CLi (Fm$\bar{3}$m, no. 225)
functional: PBE
remark: doubtful: it includes the strain energy of another functional's geometry
ΔE (vs. Immm phase): 1982 meV atom⁻¹